DFT results

Ga5As3Se3 (Pmm2) was studied in HISS, where its average volume per atom equals 23.7 Å^3/atom.